Simulation summary

crystal	symmetry	method	remark	energy relative to the NiAs-type phase [meV atom⁻¹]
WN	C2/m	PBE	doubtful: it includes the strain energy of another functional's geometry	79.46
rock-salt zirconium nitride	-	PBE	doubtful: it includes the strain energy of another functional's geometry	-347.6